Simulation summary

monoclinic SrCa3N6 (C2/m) by r²SCAN → formation energy per atom -0.67 eV per atom
orthorhombic YCuS2 (P212121) by r2SCAN+rVV10 → formation energy per atom -1.56 eV per atom
tetragonal magnesium thioaluminate (I-42m), treated as non-magnetic by r²SCAN → formation energy per atom -1.37 eV per atom
Ti7Mo2Al3 (I4/mmm) by r²SCAN → formation energy per atom -0.31 eV per atom
tetragonal ZnCP2 (I-42d) by r2SCAN+rVV10 → formation energy per atom 0.20 eV per atom
hexagonal FeNb3Se6 (P6322) by r²SCAN → formation energy per atom -0.93 eV per atom
orthorhombic Cs2LiMnO4 (Cmc21) by r2SCAN+U → formation energy per atom -1.89 eV per atom
hexagonal TaWC2 (P63/mmc) by r²SCAN → formation energy per atom -0.36 eV per atom